Calculated properties

Within DFT (PBE), monoclinic Co<sub>8</sub>Si<sub>3</sub>Ge in #6 (under biaxial strain of +1.5% in the (001) plane, other dimensions fixed) is found to have a net magnetic moment μ of 0.32 μ_B/atom. trigonal SnGe<sub>11</sub> in #156 was studied in DFT (PBEsol), where its formation energy per atom equals 0.04 eV per atom. Within r2SCAN meta-GGA, orthorhombic WMoRu<sub>5</sub>Ir in #38 ([100], [001] shear strain component = +2.4%) is found to have a density of states within about 0.2 eV of the Fermi energy of 0.806 states/eV per atom, a strain energy per atom of 4.823 meV/atom and a shearing stress (τ) of 4.503 GPa. Within MACE-MPA-0 (machine-learned potential), 2H-copper gallium oxide in #194 is found to have a formation energy per atom of -1.47 eV per atom.